Simulation summary

Ni2BeSi [Fm-3m, cubic] was studied in DFT-r2SCAN, where its theoretical density equals 6.55 g/cm^3, its ΔE vs. competing phases equals -26 meV per atom, its E_coh equals 4.96 eV per atom and its total density of states (TDOS) at EF equals 0.39 per eV per atom.